In2Mg2Se5 in #164 | a photodiode's simulation (drift-diffusion, with HSE06's gap and AMSET on r2SCAN's bands) | photodiode cut-off frequency 4.18 GHz | bandwidth-efficiency product 4.03 GHz | saturation photocurrent density 377.7 A/cm² | quantum efficiency η at λ = 670 nm 96 %
bismuth selenochloride in #62 | a photodiode's simulation (drift-diffusion, with HSE06's gap and AMSET on r2SCAN's bands) | photodiode cut-off frequency 1.27 GHz | bandwidth-efficiency product 1.27 GHz | saturation photocurrent density 219.2 A/cm² | quantum efficiency η at λ = 355 nm 100 %
GaLaTe2 in #11 | a photodiode's simulation (drift-diffusion, with HSE06's gap and AMSET on r2SCAN's bands) | photodiode cut-off frequency 14.90 GHz | bandwidth-efficiency product 14.90 GHz | saturation photocurrent density 2887.9 A/cm²
VScTe2O8 in #14 | a photodiode's simulation (drift-diffusion, with HSE06's gap and AMSET on r2SCAN's bands) | photodiode cut-off frequency 0.27 GHz | bandwidth-efficiency product 0.27 GHz | saturation photocurrent density 40.8 A/cm² | quantum efficiency η at λ = 193 nm 100 %